Ru(0001) slab with an ordered (2×2) overlayer of O adatoms in threefold hcp positions (¼ monolayer), surface Ru atom (bonded to O and 9 Ru, and to Si of the adsorbate; 1.2 Å below the adsorbate-free surface's top heavy atom; one of 2 alike) beside reacted Si2Cl6 (split into Cl4Si2 (on O and Ru) and 2 × Cl (on Ru)), adsorbed at an areal density of 0.99/nm²
functional: r²SCAN on r²SCAN+rVV10 geometries
remark: other products may be lower
ground-state Bader charge of Ru: 0.06 e
Bader charge on core-ionised Ru, counting the hole's positive charge: -0.23 e
spread of the Ru 3d5/2 initial-state shifts across like atoms (highest minus lowest): 0.19 eV